When tetragonal In₂BiP (space group I4̄2d) is calculated with r2SCAN+rVV10, the average volume per atom is 31 Å^3/atom.